According to DFT (r2SCAN), CdZnMgSe3 in No. 1 has a bulk modulus B of 55 GPa.
According to hybrid DFT (HSE06), ZrCd2O4 in No. 74 has a calculated lowest direct band-gap energy E_dir of 3.421 eV.
According to hybrid DFT (HSE06), Sc3Ru2Si in P4/mmm has a minimum optical phonon frequency ω_min at the Γ point (imaginary modes negative) of 127.7 cm-1.
At the r²SCAN+D3(BJ) level, ordered AlSe0.25S0.75 in No. 8 (remark: doubtful) shows an electron effective mass m* of 0.46 m0.
According to DFT (r2SCAN), Al3AgPtRu in No. 38 (on the lattice of RuPtCuAl3) has an electronic density of states near the Fermi level (within about 0.2 eV) of 0.427 states/eV per atom, a direction-averaged ω_p of 4.495 eV and a direction-averaged resistivity scaling figure of merit (ρ_0λ) of 12.67 10⁻¹⁶ Ω m².
At the SCAN+rVV10 level, Ga5N3As2 in No. 160 (at 5 GPa) shows a calculated band gap of 0.00 eV.
According to EAM (force field), Ta2FeCoPt4 in Cmmm has a minimum optical phonon frequency ω_min at the Γ point (imaginary modes negative) of 39.26 cm-1.
At the DFT (r2SCAN) level, CaSr3N2Br2 in No. 166 (remark: without LO-TO splitting) shows a highest Γ-point phonon frequency of 413 cm-1.
According to DFT (r2SCAN), Ge4Sn2S4TeSe in No. 8 (-0.5% biaxial strain in the (001) plane) (remark: doubtful: it relaxed to a cell whose proportions differ from the given one's by over 8%) has a minimum optical phonon frequency ω_min at the Γ point (imaginary modes negative) of 45.81 cm-1.
At the r²SCAN+rVV10 level, Sn2As2STe4 in No. 164 shows a hole effective mass (harmonic mean over directions) of 0.110 m0.
According to hybrid DFT (HSE06), corundum vanadium sesquioxide in No. 167 (-2% biaxial strain in the (11-20) plane) (remark: doubtful: it relaxed to a cell whose proportions differ from the given one's by over 8%) has a maximum spin magnetic moment on a single atom of 1.656 Bohr magnetons, an E_strain of 8.890 meV atom⁻¹ and a mean in-plane normal stress in the tension-positive convention of -7.178 GPa. Experiment gives unstrained V2O3 (R-3c) an ordered moment of 1.2 μB (for V).
According to PET-MAD-S 1.6 (machine-learned potential), Mg3Pt3Ge in R-3m has a cell volume per atom of 17.1 Å^3/atom.